Calculated properties

Within DFT-r2SCAN, SnZn2Rh4Co (P4/mmm) is found to have an absorption cross section per particle volume (C_abs/V) for a small sphere immersed in water, 400 to 700 nm of 14 μm²/μm³ and an absorption cross section per particle volume (C_abs/V) for a small sphere immersed in water, 700 to 1350 nm of 4.6 μm²/μm³.